Simulation summary

According to MACE-MPA-0 (machine-learned potential), RuAg7 (I4/mmm) has a bulk modulus of 99 GPa.
According to DFT (PBEsol), Ni4Rh5Cu (P4/mmm) has a bulk modulus of 254 GPa.
At the PET-MAD-S 1.6 (machine-learned potential) level, GeSc2Te4 (I-4) shows a bulk modulus of 19 GPa.
According to MACE-MPA-0 (machine-learned potential), Cu5Ge (C2/m) has a bulk modulus of 123 GPa.
According to DFT (PBEsol), WRu3CoSi5 (P4mm) has a bulk modulus of 258 GPa.
According to PET-OMAD-S (machine-learned potential), In8As7Sb (P-4m2) has a bulk modulus of 51 GPa.
At the PET-OMat-S (machine-learned potential) level, Mg3La3NiPd2 (P-62m) shows a bulk modulus of 57 GPa.
At the DFT (PBEsol) level, SiN (Pnnm) (under 8 GPa) shows a bulk modulus of 116 GPa.